Calculated properties

monoclinic Ba4Sr4PbFe4Hf2O16Br6 (space group P2/m) by r2SCAN+U => maximum local magnetic moment 3.82 μ_B, saturation magnetization 0.00 T, lowest energy among non-FM spin configurations, referenced to FM -166 meV per magnetic atom
L12 FePd3 by r2SCAN => maximum local magnetic moment 3.57 μ_B, saturation magnetization 0.90 T, abs((N_↑ − N_↓)/(N_↑ + N_↓)) at E_F 48 %, lowest energy among non-FM spin configurations, referenced to FM 87 meV per magnetic atom; vs expt.: ordered moment 2.73 μB (AuCu3 type, for Fe, literature value, atomic order possibly incomplete), saturation moment per atom 1 μB (Cu3Au type, approximate value)